Compound	Space group	System	Functional	Remark	γ_surf [J/m2]
Ag₂ZnIn(100) slab	I4/mmm, No. 139	slab thickness = 4.1 Å	LDA	doubtful: it includes the strain energy of another functional's geometry	0.96
CaMg₅La₄(101) slab	P4/mmm, No. 123	slab thickness = 15.4 Å	HSE06	doubtful: it includes the strain energy of another functional's geometry	0.85